Formula  Symmetry  Case  Functional  ⟨δ⟩ relative to Ir metal [mm/s]
La2Ir3In5  Cmc21  193Ir Mössbauer spectrum  r²SCAN  0.38
Ru2Ir3Zn  P4/mmm  193Ir Mössbauer spectrum  r²SCAN  0.46